Simulation summary

| Formula | System | Method | Remark | Result |
|---|---|---|---|---|
| a free-standing (011) film of 8 cation layers cut from polar orthorhombic (Pca21) Hf0.5Zr0.5O2 | polar axis c, Hf and Zr in alternate planes, 1×2 cell, with 1 × (O²⁻ added on the positive face and O²⁻ taken off on the negative face) per 75 Å² cell | r2SCAN on r2SCAN+rVV10 geometries | not checked against measurements; rough, as the bare film leaves this phase | energy change from the bare film (per pair of charges put on the faces, negative if favorable) 2.358 eV |
| unsupported (001) nanosheet comprising 6 cationic layers of orthorhombic Pca21-HfO2 | 2 NH3 added per 26 Å² cell on each of the two surfaces, polar c axis, (+) and (−) faces those of the as-cut slab | one-shot HSE06 on r2SCAN+rVV10 orbitals and geometries | not checked against measurements; the film left that phase as it relaxed, and what it became depends on the search; rough, as the bare film leaves this phase | energy change from the bare film (per NH3 taken up, negative if favorable) -0.653 eV |